Computed values

According to r2SCAN+rVV10, Cu$_{2}$GaSe$_{3}$ [Cc, no. 9] has a total magnetic moment per atom of 0.00 μB per atom.
At the r²SCAN level, Cd$_{7}$Cs$_{8}$F$_{48}$In$_{8}$Mo [Cm, no. 8] (remark: the magnetic order is undecided) shows a total magnetic moment per atom of 0.04 μB per atom.